First-principles data

Compound, Space group, Case, Functional, Volume [Å³/atom]
MgSe, R3m, +1% strain applied along the [1-100] axis, PBEsol+D3(BJ), 26.1
CaMgSe₂, Cmcm, -, PBEsol, 24.9